Calculated properties

formula & symmetry & method & remark & mixing enthalpy with respect to Imm2 B$_{4}$AlP$_{3}$As$_{2}$ and Imm2 B$_{4}$AlSb$_{3}$As$_{2}$ [meV atom⁻¹] \\
\hline
B$_{4}$AlSb$_{2}$PAs$_{2}$ & Imm2, orthorhombic & SCAN & doubtful: it includes the strain energy of another functional's geometry & 3.293 \\
B$_{4}$AlSbP$_{2}$As$_{2}$ & Imm2, orthorhombic & SCAN & doubtful: it includes the strain energy of another functional's geometry & 18.65 \\